Task: estimate the r²SCAN result for FNa₅O₁₆Si₄Tm₄ (I4̄).
Answer: max. longitudinal piezo coefficient e 0.16 C/m², max. longitudinal piezo coefficient d 1.6 pC/N, highest piezoelectric d constant for shear deformation 7.0 pC/N, magnitude of the hydrostatic piezoelectric strain constant 0.0 pC/N, longitudinal g_max 15.9 mV m/N and (k_t²)_max 0.1 %

Q: What does r²SCAN give for orthorhombic SrSnO3 (Pnma)?
A: The rms displacement of O along the a axis at 298 K is 0.090 angstrom, the rms displacement of O along the b axis at 298 K is 0.087 angstrom and the u_rms of O along c at 298 K is 0.084 angstrom.